Calculated properties

Q: What does DFT-PBEsol give for a neutral Ti antisite on the Te site (Ti_Te) in TiPd₉Te₂ in P4/mmm (supercell of 24 atoms)?
A: The density of states within about 0.4 eV of the Fermi level is 0.674 states/eV per atom.

Task: estimate the r2SCAN+D3(BJ)-ATM result for LuPd₂Si in Pnma.
Answer: density of states within about 0.4 eV of the Fermi level 0.354 states/eV per atom

Task: estimate the r2SCAN+SOC result for a neutral Ta-on-Nb antisite in TiTaNb in P3m1 (27-atom cell).
Answer: density of states within about 0.4 eV of the Fermi level 1.357 states/eV per atom

Q: What does vdW-DF3-opt1 give for BaMo₃Se₃ in P6₃/m?
A: The density of states within about 0.4 eV of the Fermi level is 0.484 states/eV per atom.

Task: estimate the DFT-PBEsol result for a neutral Ti interstitial in Ti4Zr2C5 in R-3m (33-atom cell).
Answer: density of states within about 0.4 eV of the Fermi level 0.524 states/eV per atom

Task: estimate the DFT-HSE06 result for Ca₂Pt₃CuGa₄ in P4̄m2.
Answer: density of states within about 0.4 eV of the Fermi level 0.369 states/eV per atom

Q: What does DFT-PBEsol give for a Mo-for-Pt substitution (Mo_Pt) in fluorite-type platinum dialuminide (1/16 substitution)?
A: The density of states within about 0.4 eV of the Fermi level is 0.402 states/eV per atom.

Task: estimate the DFT-r2SCAN result for Ti₁₂Hf₃In in Imm2.
Answer: density of states within about 0.4 eV of the Fermi level 1.098 states/eV per atom and energy of mixing from Ti3In and Ti3Hf in the P63/mmc structure 21.21 meV/atom

Q: What does rMS-RPBEl give for Cr₃Al₄ in I4/mmm?
A: The density of states within about 0.4 eV of the Fermi level is 0.413 states/eV per atom, the spin polarisation near the Fermi level is -18.01 % and the largest spin moment on one atom is 2.103 μB.

Task: estimate the DFT-HSE06 result for a neutral Si vacancy (V_Si) (next to 6 Ru and 3 Zr) in ZrRuSi in Cc (supercell of 36 atoms) (remark: doubtful: the average over energy may be far from the value at the Fermi level itself, and can even change the other way).
Answer: density of states within about 0.4 eV of the Fermi level 0.290 states/eV per atom

Task: estimate the BEEF-vdW result for a neutral Si vacancy (V_Si) in Sc₃Si₂ in P4/mbm (supercell of 30 atoms).
Answer: density of states within about 0.4 eV of the Fermi level 0.964 states/eV per atom

Q: What does DFT-PBEsol give for a neutral Pd vacancy (V_Pd) (next to 12 Pd) in Pd₇Ge in Fm3̄m (supercell of 32 atoms)?
A: The density of states within about 0.4 eV of the Fermi level is 1.093 states/eV per atom.

Task: estimate the DFT-PBEsol result for Au₈Ga₂Sb in C2/m.
Answer: density of states within about 0.4 eV of the Fermi level 0.296 states/eV per atom

Q: What does rMS-RPBEl give for a Ga-for-B substitution (Ga_B) in Pd₅Cu₅B₂ in F4̄3m (1/4 substitution)?
A: The density of states within about 0.4 eV of the Fermi level is 0.315 states/eV per atom.

Task: estimate the DFT-HSE06 result for K substituting for Ba in BaMgAu2Al2 in P-3m1 (1 in 9).
Answer: density of states within about 0.4 eV of the Fermi level 0.341 states/eV per atom

Task: estimate the r2SCAN+D3(BJ)-ATM result for a neutral Se vacancy (V_Se) (next to 2 Cu and 2 Pd) in PdCu₂Se₄ in Imma (supercell of 28 atoms).
Answer: density of states within about 0.4 eV of the Fermi level 0.576 states/eV per atom